Computed values

| crystal | space group | method | G [GPa] | Young's modulus (Y) [GPa] |
|---|---|---|---|---|
| CaLaH3F2 | P-4m2 | DFT (PBEsol) | 46 | 116 |
| Li$_{2}$CN$_{2}$ | R$\bar{3}$ | r2SCAN meta-GGA | 8 | 22 |
| ScTiN$_{2}$ | P6$_{3}$/mmc | r2SCAN meta-GGA | 159 | 392 |
| (VO)$_{2}$P$_{2}$O$_{7}$ | Pbcn | r2SCAN+U | 66 | 151 |